Simulation summary

We ran r2SCAN on orthorhombic Ag3Zn2In [Pmmn] and found that its computed energy band gap is 0.00 eV.